Simulation summary

We ran r2SCAN+rVV10 on AlEt2Cl adsorbed on bare Cu(111) (molecular adsorption, coverage 1.14 nm⁻²) and found that its shortest bond from adsorbate Al to surface Cu is 2.60 Å, its shortest bond from adsorbate Cl to surface Cu is 2.40 Å, its largest change in Al-Cl bond length on adsorption is 0.170 Å, its largest change in Al-C bond length on adsorption is 0.047 Å and its largest change in C-H bond length on adsorption is 0.013 Å.